Within DFT-PBEsol, S at the Σ9 (221)[1-10] symmetric tilt grain boundary in fcc Rh (one solute atom per 0.87 nm²) (remark: the same calculation in r2SCAN missed its lab check) is found to have a segregation energy from a substitutional site in bulk Rh (negative if bound) (most stable site) of -1.69 eV.